Simulation summary

We ran WC on thortveitite-type manganese pyrophosphate (remark: not the ground state) and found that its maximum local spin moment is 4.593 μ_B.
When nickel oxide (NiO) (#166) is calculated with GGA-PBEsol, the maximum local spin moment is 1.264 μ_B. In the lab, NiO (R-3m) shows an ordered moment of 2 μB (rhombohedral, for Ni, neutron diffraction).
We ran GGA-PBE on the point defect V_Mg^× (site 2 of 2) in Mg4 O5 Zn1 (#166) (40-atom host supercell) and found that its maximum local spin moment is 0.243 μ_B.
We ran HSE06+D3(BJ) on the (0001) surface of hexagonal gadolinium oxide (17.5-Å-thick slab) and found that its maximum local spin moment is 6.847 μ_B.
We ran WC on BaSrMn2O6 (P63/mmc) (remark: not the ground state) and found that its maximum local spin moment is 2.425 μ_B.
When a freestanding sheet of Mn1 Pt1 S2 Se2 is calculated with PBE+U, the maximum local spin moment is 3.524 μ_B.
When the point defect P_O (next to 1 Cd and 3 Zn) in Cd1 O2 Zn1 (#160) (dopant: P, 7.14%) is calculated with GGA-PBE, the maximum local spin moment is 0.243 μ_B.
When Ge2 Nb1 O8 Ti1 (#21) is calculated with HSE, the maximum local spin moment is 0.578 μ_B.
We ran GGA-PBE on the (110) surface of Al1 Ga1 Mn2 (#47) (13.0-Å-thick slab) and found that its maximum local spin moment is 2.957 μ_B.
When a neutral O vacancy (site 2 of 2) in Sr2CrO4Cl (Pbcm) (32-atom cell) is calculated with r²SCAN (remark: doubtful), the maximum local spin moment is 1.869 μ_B.
When iron thiogallate (FeGa2S4) (#164) is calculated with r²SCAN, the maximum local spin moment is 3.420 μ_B.
We ran WC on Be1 Co2 Fe1 (#225) and found that its maximum local spin moment is 2.410 μ_B.